DFT results

- RhInBi (#216): r2SCAN absorption cross section per unit volume of a small sphere in water from 400 to 700 nm 20 μm²/μm³, absorption cross section per unit volume of a small sphere in water from 700 to 1350 nm 6.0 μm²/μm³
- Ti3V2P3 (#193): r2SCAN absorption cross section per unit volume of a small sphere in water from 400 to 700 nm 16 μm²/μm³, absorption cross section per unit volume of a small sphere in water from 700 to 1350 nm 4.8 μm²/μm³
- Fe3Al2Ge (P63/mmc): r2SCAN absorption cross section per unit volume of a small sphere in water from 400 to 700 nm 10 μm²/μm³, absorption cross section per unit volume of a small sphere in water from 700 to 1350 nm 4.3 μm²/μm³
- NiCu3 (#139): r2SCAN absorption cross section per unit volume of a small sphere in water from 400 to 700 nm 18 μm²/μm³, absorption cross section per unit volume of a small sphere in water from 700 to 1350 nm 4.6 μm²/μm³
- NbWS4 (#6): r2SCAN+rVV10 absorption cross section per unit volume of a small sphere in water from 400 to 700 nm 2.8 μm²/μm³, absorption cross section per unit volume of a small sphere in water from 700 to 1350 nm 4.4 μm²/μm³
- YCo2SiP (#107): r2SCAN absorption cross section per unit volume of a small sphere in water from 400 to 700 nm 17 μm²/μm³, absorption cross section per unit volume of a small sphere in water from 700 to 1350 nm 8.8 μm²/μm³
- CaCu2Ga3 (#191): r2SCAN absorption cross section per unit volume of a small sphere in water from 400 to 700 nm 17 μm²/μm³, absorption cross section per unit volume of a small sphere in water from 700 to 1350 nm 3.7 μm²/μm³
- MoNiIr (#11): r2SCAN absorption cross section per unit volume of a small sphere in water from 400 to 700 nm 7.3 μm²/μm³, absorption cross section per unit volume of a small sphere in water from 700 to 1350 nm 2.7 μm²/μm³
- Mg6IrGa2 (#189): r2SCAN absorption cross section per unit volume of a small sphere in water from 400 to 700 nm 14 μm²/μm³, absorption cross section per unit volume of a small sphere in water from 700 to 1350 nm 3.3 μm²/μm³
- SrLa4Te5 (I4/mmm): r2SCAN+rVV10 absorption cross section per unit volume of a small sphere in water from 400 to 700 nm 14 μm²/μm³, absorption cross section per unit volume of a small sphere in water from 700 to 1350 nm 25 μm²/μm³
- Y3Rh2PtZn3 (#189): r2SCAN absorption cross section per unit volume of a small sphere in water from 400 to 700 nm 17 μm²/μm³, absorption cross section per unit volume of a small sphere in water from 700 to 1350 nm 4.7 μm²/μm³
- TiFeCo2Ir2Ga2 (P-4m2): r2SCAN absorption cross section per unit volume of a small sphere in water from 400 to 700 nm 7.6 μm²/μm³, absorption cross section per unit volume of a small sphere in water from 700 to 1350 nm 2.7 μm²/μm³
- Mg5Rh2Au (#55): r2SCAN absorption cross section per unit volume of a small sphere in water from 400 to 700 nm 19 μm²/μm³, absorption cross section per unit volume of a small sphere in water from 700 to 1350 nm 6.3 μm²/μm³
- AgMgIn2Te4 (#42): r2SCAN+rVV10 absorption cross section per unit volume of a small sphere in water from 400 to 700 nm 7.3 μm²/μm³, absorption cross section per unit volume of a small sphere in water from 700 to 1350 nm 7.6 μm²/μm³
- AgAuF (#156): r2SCAN absorption cross section per unit volume of a small sphere in water from 400 to 700 nm 21 μm²/μm³, absorption cross section per unit volume of a small sphere in water from 700 to 1350 nm 14 μm²/μm³
- LuRuB2 (#62): r2SCAN absorption cross section per unit volume of a small sphere in water from 400 to 700 nm 13 μm²/μm³, absorption cross section per unit volume of a small sphere in water from 700 to 1350 nm 4.3 μm²/μm³